DFT results

| compound | symmetry | system | method | reaction energy for hydrolysis to H2S [eV per H₂O] |
|---|---|---|---|---|
| SrHf3S6 | C2/m | anion: S | r2SCAN | -1.83 |